First-principles data

Compound	Symmetry	System	Method	Remark	Calculated energy gap [eV]	observed
ordered Ge0.5Si0.5O2	Cm	-1% equibiaxial strain in (100)	DFT (PBE)	-	4.15	-
epsilon-bismuth trioxide	-	+0.5% equibiaxial strain in (100)	HSE06@PBE	-	3.34	Bi2O3 (phase not stated): band gap 2.8 eV (n-type electrode)
VAu3Se3S	R3m	-	RPBE	-	0.50	-
O1-nickel(IV) oxide	P-3m1	-	PBE+D3(BJ)	-	0.79	-
beta-plumbic oxide	P4_2/mnm	-	r2SCAN meta-GGA	doubtful: so small a gap may close between the k-points	0.09	optical gap 1.7 eV (β)
ordered In1.5Al0.5O3	R3	+2.4% equibiaxial strain in (10-10)	PBE0@PBE	-	3.53	-
ScCd2InO5	P63/mmc	-	r2SCAN meta-GGA	-	1.34	-
Al3Sn	C2/m	-	WC	-	0.00	-
ordered TiSi0.5Ge0.5	Pmmm	[010], [001] shear strain component = +3%	r2SCAN meta-GGA	-	0.00	-
SbNbAs2I2	P-6m2	-	PBE+D3(BJ)	-	0.00	-
SnPb2I6	P3m1	+4.5% biaxial strain in (0001), no Poisson relaxation	rev-vdW-DF2	-	1.82	-
Al2CS	R3m	-	r2SCAN+D3(BJ)	-	1.26	-